DFT results

We ran r2SCAN molecular dynamics on the recoil ejection of HfF from the surface of rearranged form of amorphous HfO2 with F, then modified (O replaced by 2 F: 3.3 per nm²) (collective outward-normal kick to HfF, 1 Hf-O and 5 Hf-F surface bonds, Hf 2.21 Å below the highest atom, 1.19 nm² cell, 0 K) (remark: not checked against measurements; it probably comes clear as an ion, and the cost of making it neutral is counted; may be off, as the trajectory didn't conserve energy well; a learned potential made the glass) and found that its estimated outward translational kinetic energy of emitted HfF5 far from the surface, given a recoil of 15.31 eV is 0.30 eV.